DFT results

[B3LYP-D4/C-PCM] second saddle point along the reaction coordinate for Mo–O cleavage by HF2⁻ in water (MoO3 modeled as a MoO2(OH)-OMoO2OH cluster), 4 further explicit waters, etchant at 1 mol/L, a path on which the metal first binds the new group; at this point: Mo-F forms and H transfer: Mo(central)–O(leaving) bond length = 1.890 Å, imag. freq. (abs. value) = 77 cm^-1, incipient Mo–F bond length = 3.233 Å, angle between the forming bond and the leaving-group bond = 89 degrees